Computed values

Calculations on Cu1 Ge3 Pt4 Y2 in P-4m2, no. 115 with LDA yield an electronic DOS in a window of about ±0.4 eV centered on the Fermi energy of 0.546 states/eV per atom. With rev-vdW-DF2, we obtain for Mg1 Sn2 in R32, no. 155 (remark: doubtful) an electronic DOS in a window of about ±0.4 eV centered on the Fermi energy of 0.441 states/eV per atom. With HSEsol, we obtain for neutral interstitial Mg in Au3 Ga4 La2 Mg1 in P-4m2, no. 115 (supercell of 30 atoms) an electronic DOS in a window of about ±0.4 eV centered on the Fermi energy of 0.340 states/eV per atom. With AM05, we obtain for an In substitutional on Pd in antiperovskite Co3PdN (1-in-8 replacement) an electronic DOS in a window of about ±0.4 eV centered on the Fermi energy of 1.127 states/eV per atom, a spin polarization near EF of -64.77 %, a total spin moment per cell of 37.83 Bohr magnetons and a maximum local spin moment of 1.539 Bohr magnetons. With PBEsol, we obtain for Cr1 Pt7 in P-1, no. 2 an electronic DOS in a window of about ±0.4 eV centered on the Fermi energy of 1.218 states/eV per atom, a spin polarization near EF of 27.40 % and a maximum local spin moment of 2.060 Bohr magnetons. With HISS, we obtain for neutral Si on the Pt site in Ga1 Pt4 Si1 in P4/mmm, no. 123 (supercell of 24 atoms) an electronic DOS in a window of about ±0.4 eV centered on the Fermi energy of 0.255 states/eV per atom. Calculations on Nb1 Ni8 Rh4 W3 in I4/mmm, no. 139 with WC yield an electronic DOS in a window of about ±0.4 eV centered on the Fermi energy of 1.001 states/eV per atom. With optPBE-vdW, we obtain for La3PdGe3 in Imm2 an electronic DOS in a window of about ±0.4 eV centered on the Fermi energy of 0.771 states/eV per atom. Calculations on a substitutional La atom (12-fold site) in beta-tungsten (x_La = 6.25%) with HISS yield an electronic DOS in a window of about ±0.4 eV centered on the Fermi energy of 0.515 states/eV per atom. With r2SCAN+SOC, we obtain for a neutral Pt vacancy (site 3 of 4) in Ga1 Hf2 Pt9 in P4/mmm, no. 123 (supercell of 24 atoms) an electronic DOS in a window of about ±0.4 eV centered on the Fermi energy of 0.399 states/eV per atom. With MS-B86bl, we obtain for a C substitutional on Si in Mo1 Si2 Zr2 in P4/mbm, no. 127 (1-in-12 replacement) an electronic DOS in a window of about ±0.4 eV centered on the Fermi energy of 0.376 states/eV per atom. Calculations on Ag2 Pd5 in C2/c, no. 15 with HSE06 yield an electronic DOS in a window of about ±0.4 eV centered on the Fermi energy of 0.812 states/eV per atom. Calculations on a Pt substitutional on Fe in L21 Co2FeSi (x_Pt = 12.5%) with optB86b-vdW yield an electronic DOS in a window of about ±0.4 eV centered on the Fermi energy of 1.048 states/eV per atom, a spin polarization near EF of -61.84 %, a total spin moment per cell of 38.68 Bohr magnetons and a maximum local spin moment of 2.761 Bohr magnetons. With r2SCAN+D3(BJ), we obtain for Mo1 Se4 V1 in Pmma, no. 51 an electronic DOS in a window of about ±0.4 eV centered on the Fermi energy of 0.558 states/eV per atom, a VRH shear modulus G of 29.99 GPa, an aggregate Young's modulus Y (VRH) of 74.59 GPa and a ν_VRH of 0.243. With LDA, we obtain for mu-phase Ta6Ni7 an electronic DOS in a window of about ±0.4 eV centered on the Fermi energy of 1.014 states/eV per atom. With PBEsol, we obtain for a neutral Ni vacancy in Ni2 Si1 Sr1 in Pmmn, no. 59 (supercell of 32 atoms) an electronic DOS in a window of about ±0.4 eV centered on the Fermi energy of 0.497 states/eV per atom. Calculations on a neutral N vacancy (site 4 of 6) in Cr3 Hf1 N6 Ti2 in P3m1, no. 156 (supercell of 48 atoms) with PBEsol yield an electronic DOS in a window of about ±0.4 eV centered on the Fermi energy of 0.505 states/eV per atom, a spin polarization near EF of 17.84 %, a total spin moment per cell of 24.03 Bohr magnetons and a maximum local spin moment of 2.040 Bohr magnetons. With r2SCAN+D3(BJ)+SOC, we obtain for Mo substituting for Zr (site 1 of 2) in HfZr2TiN4 in P4mm (1 in 8) an electronic DOS in a window of about ±0.4 eV centered on the Fermi energy of 0.359 states/eV per atom. With PBEsol, we obtain for an Au substitutional on Ag in Ag1 Bi1 F5 in C2/c, no. 15 (1-in-4 replacement) an electronic DOS in a window of about ±0.4 eV centered on the Fermi energy of 0.214 states/eV per atom. With r2SCAN+D3(BJ)-ATM+SOC, we obtain for a Mo substitutional on Si in titanium disilicide (TiSi2) in P3212, no. 153 (1-in-18 replacement) an electronic DOS in a window of about ±0.4 eV centered on the Fermi energy of 0.448 states/eV per atom. Calculations on Ga1 In2 Sb3 in C2/m, no. 12 with HSE06 yield an electronic DOS in a window of about ±0.4 eV centered on the Fermi energy of 0.519 states/eV per atom. With AM05, we obtain for Ga1 Pt6 Ti1 in P4/mmm, no. 123 an electronic DOS in a window of about ±0.4 eV centered on the Fermi energy of 0.496 states/eV per atom. Calculations on a Zn substitutional on Cu (next to 6 Ag and 6 Cu) in Ag3 Co1 Cu4 in R3m, no. 160 (x_Zn = 6.25%) with PBEsol yield an electronic DOS in a window of about ±0.4 eV centered on the Fermi energy of 0.497 states/eV per atom, a spin polarization near EF of -42.36 %, a total spin moment per cell of 6.583 Bohr magnetons and a maximum local spin moment of 1.682 Bohr magnetons. With r²SCAN, we obtain for F6 Os1 Rb2 in P-3m1, no. 164 (remark: doubtful: the run may have ended in a false, metastable or unconverged electronic or spin state) an electronic DOS in a window of about ±0.4 eV centered on the Fermi energy of 0.335 states/eV per atom and a spin polarization near EF of -100 %.